{"compound": "bare Ru(0001) slab", "system": "Si atom (in BrSi; bonded to Br, and to 3 Ru of the surface) of reacted SiBr4 (split into BrSi (on Ru) and 3 × Br (on Ru)), adsorbed at a surface density of 0.99 × 10¹⁴ per cm²", "method": "RPBE ΔSCF on r2SCAN+rVV10 geometries", "remark": "not checked against measurements; other products may be lower", "Si 2p3/2 chemical shift from silicon bonded to 4 Br in the free SiBr4 molecule, vacuum-referenced by adding the adsorbate-free surface's work function [eV]": -5.16}
{"compound": "cubic yttrium oxide", "system": "fluorine at the oxygen position complexed with an oxygen vacancy, lowest-energy structure on the migration pathway", "method": "PBEsol", "remark": "a rival form or path lies close; not checked against measurements", "trace of the relaxation volume tensor for q = +1, EF at the VBM [Å³]": 2.7, "Ω_rel for q = +1 with EF at the conduction-band minimum [Å³]": 6.8}
{"compound": "amorphous In-Ga-Zn oxide (In:Ga:Zn = 2:1:1)", "system": "O atom (bonded to 1 In and 2 Ga; 3.68 Å from the defect) at an O vacancy holding one H (charge -1; as H on metal; the missing O was bonded to 1 In, 1 Ga and 2 Zn; nearest metals In at 1.8 Å, Zn at 2.0 Å, Zn at 2.3 Å, Ga at 2.7 Å and Ga at 3.5 Å)", "method": "HSE06 on r2SCAN geometries", "remark": "such values missed their lab check; a learned potential made the glass; it may ionize in a larger cell; metals trap two of the electrons, and in HSE06 such forms are almost never as stable as charge +1", "¹⁷O quadrupole coupling C_Q (eQV_zz/h) [MHz]": 3.70}
{"compound": "silicon at the [1-10] tilt Σ3 (112) symmetric coincidence-site-lattice grain boundary in BCC W", "system": "lowest-energy site, one solute atom per 0.74 nm²", "method": "r2SCAN", "nearest W neighbor distance of the Si solute [Å]": 2.66, "Bader charge of solute Si [e]": -0.44, "Voronoi cell volume of the Si solute [Å³]": 15.9}
{"compound": "gas-phase dissociation AlH3(PMe3) → AlH2(PMe3) + H", "method": "ωB97M-V//ωB97X-D3(BJ)", "remark": "not checked against measurements", "bond dissociation energy (BDE) at 0 K [eV]": 3.69}
{"compound": "methylated amorphous SiO2 (a model of SiOCH), with 2.8 Si-CH3 and 1.4 OH per nm²", "system": "reaction O-H* + Ru(EtCp)2 → O-Ru(EtCp)* + EtCpH (Ru(EtCp)2 = bis(ethylcyclopentadienyl)ruthenium) at a full inhibitor layer of (dimethylamino)trimethylsilane (bound by SiMe3(NMe2) + H* → SiC3H9* + C2H7N; 0.7 per nm²), 1.45 nm² cell, gas at 10 Pa", "method": "transition-state theory on ωB97M-V//r2SCAN+rVV10", "remark": "not checked against measurements; one patch of a glass that a learned potential made; the slab may have a lower form; with estimated vibrations", "Arrhenius activation energy at 250 °C, relative to the adsorbed state [eV]": 2.70, "log10(k/s⁻¹) from the adsorbed state at 250 °C": -12.8, "log10 of the backward rate constant (s⁻¹) at 250 °C": 7.2, "Ea,des of the gaseous product at 250 °C (Arrhenius) [eV]": 1.16, "log10(k_des/s⁻¹) of the gaseous product at 250 °C": 8.1, "log10 of the reaction probability per impingement at T = 250 °C": -24.3}
{"compound": "clean RuAl(110)", "system": "surface Ru atom (bonded to 6 Al and 4 Ru, and to Cl and Al of the adsorbate; 0.1 Å above the adsorbate-free surface's top heavy atom; one of 2 alike) beside intact adsorbed AlMeCl2, adsorbed at a surface density of 1.00 × 10¹⁴ per cm²", "method": "PBEsol ΔSCF on r2SCAN+rVV10 geometries", "remark": "its lab check passed, but had no case like this; its calibration, in a metal, may not carry over; at best metastable, as a reacted form is lower", "Ru 3d5/2 core-level binding energy (CLBE, Fermi-level reference, aligned to one measured peak) [eV]": 278.82}
{"compound": "BaCd", "space_group": "Pm-3m", "system": "r2SCAN lattice parameters and atomic positions", "method": "r2SCAN", "ρλ at constant λ [×10⁻¹⁶ Ω m²]": 15.8}
{"compound": "bare (010) surface of NiSi (space group Pnma, b < a and b < c)", "system": "Cl atom (bonded to Ti, and to Ni of the surface) of intact adsorbed TiCl4, adsorbed at a surface density of 0.89 × 10¹⁴ per cm²", "method": "PBEsol ΔSCF on r2SCAN+rVV10 geometries", "remark": "its lab check passed, but had no case like this; the thin slab distorts; the surface is metastable, as it has a lower form; may be in another magnetic state; at best metastable, as a reacted form is lower", "Cl 2p3/2 core-level binding energy (CLBE, Fermi-level reference, aligned to one measured peak) [eV]": 198.62}
{"compound": "MoO2I2* → MoO2I* + I* on Mo(110) precovered with 8.9 C/nm²", "system": "supercell area of 1.12 nm²", "method": "harmonic transition-state theory on rev-vdW-DF2", "remark": "this method missed its lab check on clean surfaces' barriers; the surface itself rearranges; the layer rearranges into a higher form than its reference, and a lower one may exist; it may split as it lands; the layer has a lower arrangement that the search missed; may include a further rebuilding of the surface", "base-10 logarithm of the forward reaction rate constant in s⁻¹ at 200 °C": 9.8, "base-10 logarithm of the forward reaction rate constant in s⁻¹ at 300 °C": 10.2, "base-10 logarithm of the forward reaction rate constant in s⁻¹ at 400 °C": 10.5}
{"compound": "InGaZnO4 with an amorphous structure", "system": "O atom (bonded to 2 In and 1 Ga; to 2 In and 2 Ga without the defect; 3.27 Å from the defect) at an O vacancy (charge +2; the missing O was bonded to 1 Ga and 3 Zn; nearest metals Zn at 2.1 Å, Zn at 2.6 Å, Zn at 2.7 Å, Ga at 2.9 Å and In at 3.5 Å)", "method": "r2SCAN", "remark": "not checked against measurements; a learned potential made the glass; without the cell's charged background, about 0.2 eV higher per unit of positive charge; with the core hole its sign may differ", "O 1s BE shift (initial state only) vs. mean O BE of the defect-free film [eV]": -0.09, "initial-state O 1s core-level shift (CLS) from the same atom's binding energy in the pristine structure [eV]": 0.00}
{"compound": "gas-phase reaction Al(N(CH3)2)2(MeCp) → Al(MeCp) + CH3N(CH3)N(CH3)CH3", "method": "r2SCAN+rVV10//PBE0-D3(BJ)", "remark": "not checked against measurements", "reaction enthalpy ΔrH at T = 298 K [kJ mol⁻¹]": 279.5}